Simulation summary

a free-standing (100) film of 6 cation layers cut from polar orthorhombic (Pca21) Hf0.5Zr0.5O2, polar axis c, Hf and Zr in alternate planes, 1×2 cell, bare, doped with 1 Be for Hf and 1 O vacancy per 51 Å² cell, dopants in the second cation layer at the face with the lower vacuum level before doping / r2SCAN on r2SCAN+rVV10 geometries (remark: not checked against measurements; the doped film is only metastable) / incorporation energy per Be dopant from wurtzite BeO, with monoclinic HfO$_{2}$ as by-product 1.389 eV per Be / change in the vacuum-level step ΔE$_{vac}$ due to doping (high-E$_{vac}$ minus low-E$_{vac}$ surface, labeled before doping) -0.26 eV
7-cation-layer free-standing (0001) slab of hexagonal wurtzite ZnO (P63mc), 2×2 cell (36 Å²), OH⁻ on the +P face and H⁺ on the −P face, 2 each, 1 Be-for-Zn substitution(s) in the middle layers / one-shot HSE06 on r2SCAN+rVV10 orbitals and geometries (remark: not checked against measurements) / solution energy (taking up wurtzite BeO and giving off wurtzite ZnO) 0.762 eV per Be